r²SCAN on r²SCAN+rVV10 geometries predicts that a surface N atom (bonded to H and Si, and to Si of the adsorbate; 0.1 Å below the adsorbate-free surface's top heavy atom) beside the adsorbed product of the step N-H* + N-SiHCl2* → (N)2SiHCl* + HCl (earlier: SiHCl3 binds at N-H and loses Cl as HCl) on (0001) surface of β-Si3N4 with NH2 and NH coverages of 6.0 and 6.0 nm⁻² (coverage = 0.67/nm2) (remark: the product may have lower forms) has an initial-state Bader charge of N (no core hole) of -1.99 e and a q_Bader(N) with the core hole (hole charge included) of -1.58 e.